Calculated properties

| compound | symmetry | system | theory | remark | result |
|---|---|---|---|---|---|
| monoclinic Li3BiO4 (lithium bismuth oxide) | P2/c | - | DFT (r2SCAN) | - | calculated E_gap 2.14 eV |
| orthorhombic CdGaNO | Pmc2_1 | - | DFT (r2SCAN) | - | shear modulus 42 GPa; Young's modulus E 115 GPa |
| C14 Cr2Ti | P6_3/mmc | - | Meep, on r2SCAN | - | wire-grid extinction ratio (ER) at λ = 365 nm 40.3 dB; optical transmission through the wire-grid polarizer (WGP) at 365 nm 65 % |
| MnIrBr6 | C2 | - | DFT (r2SCAN) | - | formation energy from the elements -0.68 eV per atom |
| trigonal In4S9Sb2 | P-3c1 | temperature: 300, bands: hse06, doping: 19 | Boltzmann transport at a constant relaxation time (r2SCAN's bands fitted to HSE06's, with spin-orbit coupling) | - | CRTA Seebeck coefficient α at nh = 10¹⁹ cm⁻³ and T = 300 K 463 μV K⁻¹; conductivity effective mass m*c for 10¹⁹ cm⁻³ p-type doping at 300 K 1.11 m_0; Nv*K* (p-type, 10¹⁹ cm⁻³, 300 K) 6.0; p-type PF_max (300 K, τ = 10 fs) 21.8 μW/(cm K²); (S²σ)_max for hole doping along the highest-PF axis (CRTA, τ = 10 fs, T = 300 K) 43.3 μW/(cm K²); ratio of the maximum p-type power factor along the best axis to the worst-axis power factor at the same carrier concentration and 300 K 3.9 |
| orthorhombic Tm5Al2O2 (thulium aluminum oxide) | Imma | - | DFT (r2SCAN) | - | atomic volume 21.4 Å³/atom |
| HfGe2 | Cmcm | - | r2SCAN, from the Fermi surface | - | average unscreened plasma frequency 3.82 eV |
| orthorhombic Mg3ZnS4 (magnesium zinc sulfide) | Pmn2_1 | - | DFT (r2SCAN) | - | volumetric mass density 2.53 g cm⁻³; E_compound − E_competing phases 26 meV atom⁻¹; cohesion energy 3.78 eV per atom |
| farringtonite (Mg3O8P2) | - | temperature: 300 | Boltzmann equation in PET-MAD, on a structure that the potential relaxed and DFT didn't | - | coherence fraction κC/κL at 300 K (MLIP, BTE) 5.24 %; Γ_4ph/Γ_total of heat-carrying modes (300 K, BTE, ML potential) 6.9 %; phonon mean free path at 50% cumulative lattice thermal conductivity at 300 K (BTE, machine-learning potential) 23.3 nm; aa component of the lattice thermal conductivity tensor at 300 K (phonon Boltzmann equation, ML interatomic potential) 9.26 W/(m K); κ_lat along the b axis at 300 K from the phonon Boltzmann equation with a machine-learned potential 5.68 W/(m K); c-axis lattice thermal conductivity at 300 K from the Boltzmann transport equation with a machine-learned potential 7.92 W/(m K) |
| orthorhombic La-Mg-Ga compound LaMg2Ga4 | Immm | - | phonons alone in r2SCAN, at 300 K | - | electronic mean free path ℓ at T = 300 K from r²SCAN, with any spin–orbit coupling correction included 6.1 nm; phonon-limited electrical resistivity at 300 K 33.95 μΩ-cm |
| chalcopyrite As2SiZn | I-42d | - | r2SCAN+rVV10 with independent particles and HSE06's gap, where absorption reaches 1 per μm | 0.51 eV above the gap | absorption onset (α = 1 μm⁻¹) 2.26 eV |
| orthorhombic SiTe | Cmc2_1 | - | vdW-DF-cx | - | volumetric mass density 4.71 g cm⁻³; E_compound − E_competing phases 36 meV atom⁻¹ |
| rhombohedral BO3Rh | R-3c | - | derived from HSE06, and from the Bethe-Salpeter equation (on r2SCAN's bands, from G0W0's gap), with any spin-orbit correction | - | E_opt (lowest bright exciton, with any SOC correction) 2.62 eV |
| monoclinic Ho5CuS4 (holmium copper sulfide) | C2/m | (31-1) surface plane | DFT (r2SCAN) | - | work function Φ 2.78 eV |
| rhombohedral Ca-Al compound Ca5Al9 | R-3m | element: Al | a learned potential, harmonic, on a structure that the potential relaxed and DFT didn't | - | lowest Γ-point optical phonon frequency from a machine-learned potential (negative if imaginary) 91 cm-1; maximum phonon frequency at Γ from a machine-learned interatomic potential (no NAC) 359 cm-1; lowest phonon frequency at cell-doubling wavevectors from a machine-learning potential (negative if imaginary) 45 cm-1; most negative phonon frequency (MLIP, 0 if no imaginary modes) 0 cm-1; highest phonon wavenumber calculated with a machine-learning force field 359 cm-1; ⟨ωph⟩ (ML potential) 196 cm-1 |
| hexagonal Hf3N (hafnium nitride) | P6_322 | (10-10) surface plane | DFT (r2SCAN) | - | surface energy σ 2.31 J/m² |